DFT results

AK13 predicts that InB3N2P2 [Pmm2] ((010)-plane biaxial strain: +3%) has an optical reflectance for 589 nm light of 29.44 %, a refractive index at a wavelength of 589 nm of 2.736, an extinction coefficient at 589 nm of 1.246, a refractive index at a wavelength of 193 nm of 2.971 and an extinction coefficient at 193 nm of 0.878.
revTPSS gives chromium gallium carbide MAX phase ((0001)-plane biaxial strain: -3%) an optical reflectance for 589 nm light of 44.45 %, a refractive index at a wavelength of 589 nm of 4.221, an extinction coefficient at 589 nm of 1.770, a refractive index at a wavelength of 193 nm of 1.786 and an extinction coefficient at 193 nm of 3.369.
HSE06+BSE predicts that ZnLuAlSe4 [I-4] (at 2 GPa) has an optical reflectance for 589 nm light of 26.63 % and a refractive index at a wavelength of 589 nm of 3.133.
rMS-RPBEl gives MoReS4 [P-6m2] an optical reflectance for 589 nm light of 36.13 %, a refractive index at a wavelength of 589 nm of 3.897, an extinction coefficient at 589 nm of 0.651, a refractive index at a wavelength of 193 nm of 1.887 and an extinction coefficient at 193 nm of 2.362.
rev-vdW-DF2 predicts that Ga4S2Se3Te [Pm] has an optical reflectance for 589 nm light of 33.56 %, a refractive index at a wavelength of 589 nm of 3.550, an extinction coefficient at 589 nm of 0.820, a refractive index at a wavelength of 193 nm of 1.716 and an extinction coefficient at 193 nm of 2.366.
DFT (PBEsol) predicts that Ti2Ru2In [P4/mbm] has an optical reflectance for 589 nm light of 55.82 %, an extinction coefficient at 589 nm of 3.377, a refractive index at a wavelength of 193 nm of 0.963 and an extinction coefficient at 193 nm of 2.272.
G0W0+BSE predicts that Al2SiO5 [Pnnm] (at 8 GPa) has an optical reflectance for 589 nm light of 5.974 %, a refractive index at a wavelength of 589 nm of 1.647, a refractive index at a wavelength of 193 nm of 1.809 and an extinction coefficient at 193 nm of 0.000. Experimentally, Al2SiO5 (andalusite, Pnnm) at ambient pressure has a refractive index of 1.638 (single crystal, at 589 nm, mean of principal indices).
DFT (PBEsol) gives Ir8Ni [I4/mmm] (+2% biaxial strain in the (110) plane) an optical reflectance for 589 nm light of 76.65 %, a refractive index at a wavelength of 589 nm of 2.716 and a refractive index at a wavelength of 193 nm of 0.938.
PBEsol0 predicts that GeCl3 [R-3] (P = 1 GPa) (remark: doubtful: the result may owe much to the strain of another method's geometry) has an optical reflectance for 589 nm light of 8.004 %, a refractive index at a wavelength of 589 nm of 1.789, a refractive index at a wavelength of 193 nm of 1.939 and an extinction coefficient at 193 nm of 0.288.
M06-HF gives Ag4InGaAl2S8 [Amm2] an optical reflectance for 589 nm light of 9.596 %, a refractive index at a wavelength of 589 nm of 1.898, an extinction coefficient at 589 nm of 0.000, a refractive index at a wavelength of 193 nm of 2.129 and an extinction coefficient at 193 nm of 0.000.
r2SCAN+rVV10 gives Sn2WMoS8 [P3m1] an optical reflectance for 589 nm light of 36.82 %, a refractive index at a wavelength of 589 nm of 3.933, an extinction coefficient at 589 nm of 0.751, a refractive index at a wavelength of 193 nm of 2.336 and an extinction coefficient at 193 nm of 2.446.
MGGAC gives Ta5AgIn4 [P4/mmm] (P = 16 GPa) (remark: doubtful) an optical reflectance for 589 nm light of 58.70 %, a refractive index at a wavelength of 589 nm of 2.333, an extinction coefficient at 589 nm of 3.389 and an extinction coefficient at 193 nm of 2.309.